gaseous SiHFClI, name: chlorofluoroiodosilane; r²SCAN-D4//ωB97X-D3(BJ) (remark: not checked against measurements); adiabatic electron affinity: 0.97 eV; anion vertical detachment energy: 2.63 eV
gaseous Zr(OtBu)4, name: tetrakis(tert-butoxo)zirconium; ωB97M-V//ωB97X-D3(BJ) (remark: not checked against measurements; the ion is at best metastable); adiabatic electron affinity: -0.41 eV; anion vertical detachment energy: 1.27 eV
gaseous SiMeF, name: fluoro(methyl)silicon; CCSD(T)//ωB97X-D3(BJ); adiabatic electron affinity: 0.36 eV
gaseous Ni(CO)3(CNMe), name: tricarbonyl(methyl isocyanide)nickel; r²SCAN-D4//ωB97X-D3(BJ) (remark: not checked against measurements; the double hybrid and the other functionals disagree; the ion is at best metastable; a dipole-bound anion wouldn't show in this basis); adiabatic electron affinity: 0.33 eV
gaseous SnCl(NH3), name: amminechlorotin; ωB97M-V//ωB97X-D3(BJ) (remark: not checked against measurements); adiabatic electron affinity (the anion is in loosely held pieces): 0.88 eV
gaseous ZrF4(NMe3), name: tetrafluoro(trimethylamine)zirconium; ωB97M-V//ωB97X-D3(BJ) (remark: not checked against measurements; the ion is at best metastable; a dipole-bound anion wouldn't show in this basis); adiabatic electron affinity: -0.17 eV
gaseous GeH3(OiPr), name: isopropoxygermane; B2GP-PLYP-D3(BJ)//ωB97X-D3(BJ) (remark: not checked against measurements; the ion is at best metastable); adiabatic electron affinity: -0.72 eV; anion vertical detachment energy: 1.15 eV
gaseous CH3CClCH3; ωB97M-V//ωB97X-D3(BJ) (remark: not checked against measurements); adiabatic electron affinity: 0.53 eV
gaseous AgCl(PMe3), name: chloro(trimethylphosphine)silver; PBE0-D3(BJ)//ωB97X-D3(BJ) (remark: not checked against measurements; the ion is at best metastable; a dipole-bound anion wouldn't show in this basis); adiabatic electron affinity: -0.10 eV
gaseous SiEt2Cl2, name: dichlorodiethylsilane; PBE0-D3(BJ)//ωB97X-D3(BJ) (remark: this method's mean absolute error is over its lab check's limit; the ion is at best metastable); adiabatic electron affinity: -0.01 eV
gaseous Ir(O2CH)2, name: bis(formato)iridium; r²SCAN-D4//ωB97X-D3(BJ) (remark: not checked against measurements; a ground state's spin is unsure); adiabatic electron affinity: 1.42 eV; anion vertical detachment energy: 1.57 eV
gaseous MoCpH(CO), name: carbonyl(cyclopentadienyl)hydridomolybdenum; PBE0-D3(BJ)//ωB97X-D3(BJ) (remark: not checked against measurements; a ground state's spin is unsure); adiabatic electron affinity: 1.35 eV; anion vertical detachment energy: 1.68 eV
gaseous SnMe3(NEt2), name: (diethylamido)trimethyltin; PBE0-D3(BJ)//ωB97X-D3(BJ) (remark: not checked against measurements; the ion is at best metastable); adiabatic electron affinity: -0.45 eV; anion vertical detachment energy: 0.96 eV
gaseous NbOF, name: fluorooxoniobium; r²SCAN-D4//ωB97X-D3(BJ) (remark: not checked against measurements; a ground state's spin is unsure); adiabatic electron affinity: 1.39 eV; anion vertical detachment energy: 1.62 eV
gaseous Se(NHMe)2, name: bis(methylamido)selenium; ωB97M-V//ωB97X-D3(BJ) (remark: not checked against measurements; the ion is at best metastable); adiabatic electron affinity (the anion is in loosely held pieces): -0.24 eV; anion vertical detachment energy (the anion is in loosely held pieces): 2.09 eV
gaseous IrO(OH)2, name: dihydroxooxoiridium; r²SCAN-D4//ωB97X-D3(BJ) (remark: not checked against measurements; a ground state's spin is unsure); adiabatic electron affinity: 1.52 eV; anion vertical detachment energy: 2.66 eV